Simulation summary

At the B1WC level, cubic Ba6O8Sn in Fm-3m (constrained to the Sr6SnO8 lattice) shows a calculated smallest valence-to-conduction band gap at the same k-point of 2.708 eV.